We ran DFT-PBEsol on a (010)-oriented SrAgAl₂Si surface (Imm2, #44) (6.6 Å thick) and found that its density of states within about 0.2 eV of the Fermi level is 0.421 states/eV per atom. When a (10-10)-oriented AuIn surface (P6₃/mmc, #194) (14.9 Å thick) is calculated with DFT (r2SCAN) (remark: doubtful), the density of states within about 0.2 eV of the Fermi level is 0.374 states/eV per atom. When a (010)-oriented TaRh₆Pt₅ surface (Cmmm, #65) (11.6 Å thick) is calculated with DFT (LDA), the density of states within about 0.2 eV of the Fermi level is 1.301 states/eV per atom. When Sc₂Cu₂Sn (P4/mbm, #127) is calculated with HSE12s, the density of states within about 0.2 eV of the Fermi level is 0.331 states/eV per atom. We ran DFT-PBEsol on LaY4P5 (Immm) and found that its density of states within about 0.2 eV of the Fermi level is 0.115 states/eV per atom, its shear modulus (Hill average) is 57.12 GPa, its Young's modulus (Hill average) is 140.9 GPa, its Poisson's ratio (Hill average) is 0.233, its longitudinal speed of sound in a polycrystal is 5.910 km/s and its transverse speed of sound in a polycrystal is 3.486 km/s. We ran hybrid DFT (HSE06) on a (010)-oriented VPd₆Cu₅ surface (Cmmm, #65) (11.7 Å thick) and found that its density of states within about 0.2 eV of the Fermi level is 0.334 states/eV per atom. When a thin film exposing the (10-10) face of ScInTe₂ (thickness ≈ 11 Å, indices referred to the ordered cell, Tl substituted for the outermost In) is calculated with DFT (r2SCAN), the density of states within about 0.2 eV of the Fermi level is 0.301 states/eV per atom. When a (11-20)-oriented AgCrTe₂ surface (R-3m, #166) (3.9 Å thick) is calculated with MGGAC (remark: doubtful), the density of states within about 0.2 eV of the Fermi level is 0.311 states/eV per atom. When a (110)-oriented TiTaMoRh surface (F-43m, #216) (6.6 Å thick) is calculated with MGGAC, the density of states within about 0.2 eV of the Fermi level is 0.766 states/eV per atom. When a (001)-oriented LuSn₂ surface (Cmcm, #63) (10.6 Å thick) is calculated with hybrid DFT (HSE06), the density of states within about 0.2 eV of the Fermi level is 0.465 states/eV per atom. When the (100) surface of Ni8Cu3 (C2/m) (7.5 Å film) is calculated with DFT-PBEsol, the density of states within about 0.2 eV of the Fermi level is 1.540 states/eV per atom, the spin polarisation near the Fermi level is -76.37 % and the largest spin moment on one atom is 0.748 μB. We ran hybrid DFT (HSE06) on a (100) film of FePt2Ni (about 9 Å thick) and found that its density of states within about 0.2 eV of the Fermi level is 0.300 states/eV per atom, its spin polarisation near the Fermi level is -18.06 % and its largest spin moment on one atom is 3.661 μB. We ran hybrid DFT (HSE06) on the (10-10) surface of Mg3RhAl3Si2 (P-62m) (5.8 Å film) and found that its density of states within about 0.2 eV of the Fermi level is 0.421 states/eV per atom. When a (110)-oriented TiIr₈ surface (I4/mmm, #139) (17.2 Å thick) is calculated with DFT (r2SCAN), the density of states within about 0.2 eV of the Fermi level is 1.107 states/eV per atom. We ran hybrid DFT (HSE06) on a (101)-oriented CaSc₂Pt₃ surface (P4/mmm, #123) (12.4 Å thick) (remark: doubtful) and found that its density of states within about 0.2 eV of the Fermi level is 0.491 states/eV per atom. We ran vdW-DF3-opt1 on AgCu₄Zn₅ (P4/mmm, #123) and found that its density of states within about 0.2 eV of the Fermi level is 0.255 states/eV per atom. We ran r2SCAN+SOC on the (111) surface of UGe3 (Pm-3m) (4.8 Å film) and found that its density of states within about 0.2 eV of the Fermi level is 2.417 states/eV per atom. When a (001)-oriented Ti₃Pd₄ surface (I4/mmm, #139) (10.2 Å thick) is calculated with r2SCAN+SOC, the density of states within about 0.2 eV of the Fermi level is 1.058 states/eV per atom. When a (010)-oriented La₂PdNiCu surface (P2₁/m, #11) (14.5 Å thick) is calculated with DFT (r2SCAN), the density of states within about 0.2 eV of the Fermi level is 0.707 states/eV per atom. We ran r2SCAN+SOC on a (11-20)-oriented Ti₂PBi surface (P6₃/mmc, #194) (9.1 Å thick) and found that its density of states within about 0.2 eV of the Fermi level is 0.562 states/eV per atom. When PdNiAuIn₂ (P3m1, #156) is calculated with r2SCAN+rVV10, the density of states within about 0.2 eV of the Fermi level is 0.459 states/eV per atom. When the (110) surface of RuPt (P4/nmm) (3.8 Å film) is calculated with hybrid DFT (HSE06), the density of states within about 0.2 eV of the Fermi level is 0.777 states/eV per atom. We ran DFT (r2SCAN) on a (100) film of La3Ir (about 11 Å thick) and found that its density of states within about 0.2 eV of the Fermi level is 1.286 states/eV per atom. We ran WC on a (110)-oriented MgTi₂Mo surface (P4/mmm, #123) (11.4 Å thick) and found that its density of states within about 0.2 eV of the Fermi level is 1.256 states/eV per atom. When Hf₃Zr₂C₂N₃ (I4mm, #107) is calculated with DFT-PBEsol, the density of states within about 0.2 eV of the Fermi level is 0.246 states/eV per atom, the shear modulus (Hill average) is 190.9 GPa, the Young's modulus (Hill average) is 461.8 GPa, the elastic constant C11 is 507.1 GPa, the elastic constant C12 is 179.2 GPa and the elastic constant C13 is 109.6 GPa. When a (10-10)-oriented WCo₄Al surface (P-3m1, #164) (4.0 Å thick) is calculated with DFT (r2SCAN), the density of states within about 0.2 eV of the Fermi level is 0.829 states/eV per atom, the spin polarisation near the Fermi level is -30.89 % and the largest spin moment on one atom is 2.038 μB. We ran SOGGA on Hf₂CrSi₂ (P4/mbm, #127) and found that its density of states within about 0.2 eV of the Fermi level is 0.494 states/eV per atom. When NbPt₃Al₂ (P4/mmm, #123) is calculated with r2SCAN+SOC, the density of states within about 0.2 eV of the Fermi level is 0.466 states/eV per atom. We ran hybrid DFT (HSE06) on FeCoPdNi (P4mm, #99) and found that its density of states within about 0.2 eV of the Fermi level is 0.411 states/eV per atom, its spin polarisation near the Fermi level is -47.31 % and its largest spin moment on one atom is 3.324 μB. When a (110)-oriented CuGeP₂ surface (I-42d, #122) (7.5 Å thick) is calculated with DFT-PBEsol, the density of states within about 0.2 eV of the Fermi level is 0.331 states/eV per atom. We ran TASK on a (0001)-oriented Ni₂Sn₃ surface (P6₃/mmc, #194) (18.5 Å thick) and found that its density of states within about 0.2 eV of the Fermi level is 0.409 states/eV per atom. We ran PBEsol+SOC on a thin film exposing the (001) face of Ce₂S₃ (ca. 8 Å thick) and found that its density of states within about 0.2 eV of the Fermi level is 2.954 states/eV per atom, its largest spin moment on one atom is 0.857 μB and its largest orbital moment on one atom, in size is 0.780 μB.